Compound, Symmetry, System, Theory, Remark, Volume [Å³ per atom]
Zn₂AuMgSe₄, "I-42m, No. 121", "(001) biaxial strain, ε = +1.2%", BLYP, -, 27.3
Ga4AlN4As, I-4m2, at 5 GPa, SevenNet-0 (machine-learned potential), doubtful: it relaxed to a cell whose proportions differ from the given one's by over 8%, 13.1
Sc₂AgAsSe₂, "I-4m2, No. 119", -, r2SCAN meta-GGA, -, 27.8
PbSnGe₃Si₃, "Pm, No. 6", "(001) biaxial strain, ε = -0.8%", GFN1-xTB (tight binding), -, 26.1
zinc-blende GeC, "F-43m, No. 216", -, PET-OMat-S (machine-learned potential), -, 12.2
Ga2GeTe, I-42d, +1% biaxial strain in the (001) plane, GGA-PBEsol, -, 26.5
Hg₃STe₂, "Cmc2₁, No. 36", -, PET-MAD-S 1.6 (machine-learned potential), -, 32.1
Co₄MoTi₅, "P4/mmm, No. 123", "(110) biaxial strain, ε = -0.75%", r²SCAN+rVV10, -, 13.2